{"compound": "bare Cu(111)", "system": "reaction RuCpEt(CO)2 → C9H9O2Ru* + H* (by C-H scission; RuCpEt(CO)2 = dicarbonyl(cyclopentadienyl)(ethyl)ruthenium), 0.88 nm² cell, gas at 10 Pa", "method": "transition-state theory on optB88-vdW//r2SCAN+rVV10", "remark": "r2SCAN+rVV10 missed its lab check on sticking probabilities; a lower path may exist; assumes that the H is carried off; with estimated vibrations", "log10 of net reaction events per site per second at 150 °C, disregarding competing reactions": -11.5, "log10 of net reaction events per site per second at 250 °C, disregarding competing reactions": -9.7, "log10 of net reaction events per site per second at 350 °C, disregarding competing reactions": -8.4, "log10 of net reaction events per site per second at 450 °C, disregarding competing reactions": -7.4}
{"compound": "amorphous Si3N4 with 4.3 NH2 and 4.3 NH per nm²", "system": "reaction N-H* + HfCl4 → N-HfCl3* + HCl at a full inhibitor layer of pivalic acid (bound by tBuCOOH + NH2* → C5H9O2* + NH3; 3.4 per nm²), less one molecule per cell,, 1.16 nm² cell, gas at 10 Pa", "method": "transition-state theory on r2SCAN+rVV10", "remark": "not checked against measurements; from a constrained structure, not a true saddle; its edge-sharing tetrahedra may be unusually reactive; one patch of a glass that a learned potential made; the slab has a lower form; the true top may be higher; with estimated vibrations", "log10 of net reaction events per site per second at 150 °C, disregarding competing reactions": -9.2, "log10 of net reaction events per site per second at 250 °C, disregarding competing reactions": -6.3, "log10 of net reaction events per site per second at 350 °C, disregarding competing reactions": -5.5}